{"compound": "Cd3ZnSe4(110) surface", "space_group": "P-43m", "system": "outermost layer Se, subsurface 2 Cd, from the bulk band edges", "method": "HSE06", "ionization energy [eV]": 6.26}
{"compound": "HgO", "space_group": "P3221", "system": "(20-21) surface, ending in O over half a plane of Hg and Hg, from the bulk band edges", "method": "HSE06", "ionization energy [eV]": 6.97}
{"compound": "TiVO4", "space_group": "P21/c", "system": "(010) surface, ending in 2 O over TiV, from the bulk band edges", "method": "r2SCAN+U", "ionization energy [eV]": 6.84}
{"compound": "BaAu2GeSe4(011) surface", "space_group": "I222", "system": "outermost layer a half-occupied layer of Ba, subsurface Se, from the bulk band edges", "method": "HSE06", "ionization energy [eV]": 3.82}